{"formula": "HCl-modified H:Si(100)-(2×1) (1.7 added HCl/nm², originally one H per dimer atom)", "case": "recoil ejection of H from the surface, H coordinated to 1 Si of the surface, topmost atom 0.56 Å higher, H kicked straight out along the normal, lateral cell area 1.18 nm², 0 K", "xc": "r²SCAN", "remark": "Bader's method divides the host's own bonds unreliably", "mean Bader charge on the bonded Si neighbors before the kick [e]": 0.61}